{"compound": "Ta9VO25", "space_group": "I-4", "method": "r²SCAN", "square of the largest thickness-shear coupling factor k [%]": 0.1, "maximum clamped-film piezoelectric constant e31,f [C m⁻²]": 0.25, "largest energy harvesting figure of merit e31,f²/ε [GPa]": 0.1}
{"compound": "BaLaGa3O7", "space_group": "Cmm2", "method": "r²SCAN", "square of the largest thickness-shear coupling factor k [%]": 6.2, "maximum clamped-film piezoelectric constant e31,f [C m⁻²]": 0.55, "largest energy harvesting figure of merit e31,f²/ε [GPa]": 2.7}
{"compound": "AgZnAsS3", "space_group": "Cc", "method": "r²SCAN", "square of the largest thickness-shear coupling factor k [%]": 1.9, "maximum clamped-film piezoelectric constant e31,f [C m⁻²]": 0.20, "largest energy harvesting figure of merit e31,f²/ε [GPa]": 0.35}
{"compound": "MgMnSe2", "space_group": "P-4m2", "method": "r2SCAN+rVV10 and HSE06", "square of the largest thickness-shear coupling factor k [%]": 2.7, "maximum clamped-film piezoelectric constant e31,f [C m⁻²]": 0.22, "largest energy harvesting figure of merit e31,f²/ε [GPa]": 0.72}
{"compound": "BaAg2GeSe3S", "space_group": "P1", "method": "r2SCAN+rVV10 and r2SCAN", "square of the largest thickness-shear coupling factor k [%]": 1.2, "maximum clamped-film piezoelectric constant e31,f [C m⁻²]": 0.22, "largest energy harvesting figure of merit e31,f²/ε [GPa]": 0.41}
{"compound": "LaGaOSe2", "space_group": "Pca21", "method": "r²SCAN", "square of the largest thickness-shear coupling factor k [%]": 0.4, "maximum clamped-film piezoelectric constant e31,f [C m⁻²]": 0.17, "largest energy harvesting figure of merit e31,f²/ε [GPa]": 0.2}
{"compound": "Sr2Cu2SeSF2", "space_group": "P4mm", "method": "r²SCAN", "square of the largest thickness-shear coupling factor k [%]": 0.4, "maximum clamped-film piezoelectric constant e31,f [C m⁻²]": 0.10, "largest energy harvesting figure of merit e31,f²/ε [GPa]": 0.09}
{"compound": "HfSeS", "space_group": "P3m1", "method": "r2SCAN+rVV10 and r2SCAN", "square of the largest thickness-shear coupling factor k [%]": 0.2, "maximum clamped-film piezoelectric constant e31,f [C m⁻²]": 0.21, "largest energy harvesting figure of merit e31,f²/ε [GPa]": 0.16}